{"compound": "P on Si's site with added H near the interface of nitrided SiO2 on the polar faces of 4H-SiC", "system": "5.8 Å into the 4H-SiC from interface 1, the Si face, (0001), of 4H-SiC against nitrided SiO2", "method": "r2SCAN meta-GGA", "remark": "one site in one model; the passivant doesn't stay bonded at the defect; not checked against measurements", "binding energy (positive if bound) relative to a free H atom (Fermi level at the VBM of 4H-SiC) [eV]": 0.95}
{"compound": "Si_Hf with added H near the a-HfO2/a-InGaZnO4 interface", "system": "distance from interface 1 into the amorphous HfO2: 2.6 Å", "method": "r2SCAN meta-GGA", "remark": "one site in one model; includes a wider rearrangement of the stack; its depth differs with its charge; not checked against measurements", "binding energy (positive if bound) relative to a free H atom (Fermi level at mid-gap of amorphous InGaZnO4) [eV]": 4.60}
{"compound": "N on O's site with added H near the interface of amorphous Al2O3 on amorphous InGaZnO4", "system": "6.6 Å into the amorphous InGaZnO4 from interface 2", "method": "r2SCAN meta-GGA", "remark": "one site in one model; includes a wider rearrangement of the stack; the passivant doesn't stay bonded at the defect; not checked against measurements", "binding energy (positive if bound) relative to a free H atom (Fermi level at the CBM of amorphous InGaZnO4) [eV]": 3.53}
{"compound": "near-interface Si vacancy with added H at Si3N4 on Si(001)", "system": "z = 1.2 Å into Si, with z = 0 at interface 1", "method": "HSE06 hybrid DFT", "remark": "one site in one model; includes a wider rearrangement of the stack; its rebonding leaves an atom further out short of a bond; the passivant doesn't stay bonded at the defect; its depth differs with its charge; not checked against measurements", "binding energy (positive if bound) relative to a free H atom (charge 0 before and after) [eV]": 2.57}
{"compound": "V_O–H complex near the a-SiO2/a-InGaZnO4 interface", "system": "distance from interface 2 into the amorphous InGaZnO4: 3.1 Å", "method": "HISS", "remark": "one site in one model; a lower structure may be missing; the passivant doesn't stay bonded at the defect; an unsure charge correction; its depth differs with its charge; not checked against measurements", "binding energy (positive if bound) relative to a free H atom (Fermi level at the VBM of amorphous InGaZnO4) [eV]": 5.62, "binding energy (positive if bound) relative to a free H atom (Fermi level at mid-gap of amorphous InGaZnO4) [eV]": 3.84}
{"compound": "V_O–H complex near the a-HfO2/a-Al2O3 interface", "system": "distance from interface 1 into the amorphous HfO2: 5.5 Å", "method": "r2SCAN meta-GGA", "remark": "one site in one model; includes a wider rearrangement of the stack; not checked against measurements", "binding energy (positive if bound) relative to a free H atom (charge +1 before and after) [eV]": 3.72, "binding energy (positive if bound) relative to a free H atom (Fermi level at the CBM of amorphous HfO2) [eV]": 2.62}
{"compound": "nitrogen dangling bond with two Ga neighbours and one Al neighbour plus an added H atom, near the interface of Si3N4 grown on the polar faces of Al0.25Ga0.75N", "system": "distance from interface 2 1.0 Å, within Al0.25Ga0.75N, (000-1) N-face in contact with Si3N4", "method": "HSE06 hybrid DFT", "remark": "one site in one model; the defect moves or rebonds away from this site; a lower structure may be missing; a form with H as a separate proton is probably lower; not checked against measurements", "binding energy (positive if bound) relative to a free H atom (Fermi level at the VBM of Al0.25Ga0.75N) [eV]": 2.12}
{"compound": "an O vacancy with added H near the interface of monoclinic HfO2(001) on amorphous SiO2", "system": "2.5 Å into the monoclinic HfO2 from interface 1", "method": "HSE06 hybrid DFT", "remark": "one site in one model; the passivant doesn't stay bonded at the defect; its depth differs with its charge; not checked against measurements", "binding energy (positive if bound) relative to a free H atom (charge +2 before and after) [eV]": 2.14, "binding energy (positive if bound) relative to a free H atom (Fermi level at the VBM of monoclinic HfO2) [eV]": 5.43}
{"compound": "V_N + H near the Al2O3/GaN(0001) interface", "system": "distance from interface 1 4.1 Å, within GaN, (0001) Ga-face in contact with Al2O3", "method": "r2SCAN meta-GGA", "remark": "one site in one model; the passivant doesn't stay bonded at the defect; not checked against measurements", "binding energy (positive if bound) relative to a free H atom (charge +2 before and after) [eV]": 3.36, "binding energy (positive if bound) relative to a free H atom (Fermi level at the VBM of GaN) [eV]": 3.28, "binding energy (positive if bound) relative to a free H atom (Fermi level at mid-gap of GaN) [eV]": 2.10}
{"compound": "Si on Ga's site with added H near the interface of Al2O3 on Al0.25Ga0.75N(0001)", "system": "distance from interface 1 3.4 Å, within Al0.25Ga0.75N, (0001) Ga-face in contact with Al2O3", "method": "HSE06 hybrid DFT", "remark": "one site in one model; the passivant doesn't stay bonded at the defect; not checked against measurements", "binding energy (positive if bound) relative to a free H atom (charge +1 before and after) [eV]": -0.01, "binding energy (positive if bound) relative to a free H atom (Fermi level at the VBM of Al0.25Ga0.75N) [eV]": 3.00, "binding energy (positive if bound) relative to a free H atom (Fermi level at mid-gap of Al0.25Ga0.75N) [eV]": 1.15}
{"compound": "C dangling bond (backed by three C) with added H near the interface of SiO2 on diamond(111)", "system": "0.9 Å into the diamond from interface 2", "method": "r2SCAN meta-GGA", "remark": "one site in one model; a lower structure may be missing; not checked against measurements", "binding energy (positive if bound) relative to a free H atom (charge 0 before and after) [eV]": 4.45, "binding energy (positive if bound) relative to a free H atom (Fermi level at the VBM of diamond) [eV]": 4.45, "binding energy (positive if bound) relative to a free H atom (Fermi level at mid-gap of diamond) [eV]": 4.45, "binding energy (positive if bound) relative to a free H atom (Fermi level at the CBM of diamond) [eV]": 2.76}
{"compound": "S on N's site with added H near the interface of Si3N4 on the polar faces of GaN", "system": "3.9 Å into the GaN from interface 1, the Ga face, (0001), of GaN against Si3N4", "method": "r2SCAN meta-GGA", "remark": "one site in one model; not checked against measurements", "binding energy (positive if bound) relative to a free H atom (charge +1 before and after) [eV]": -0.10, "binding energy (positive if bound) relative to a free H atom (Fermi level at the VBM of GaN) [eV]": 2.42, "binding energy (positive if bound) relative to a free H atom (Fermi level at mid-gap of GaN) [eV]": 1.24, "binding energy (positive if bound) relative to a free H atom (Fermi level at the CBM of GaN) [eV]": 0.73}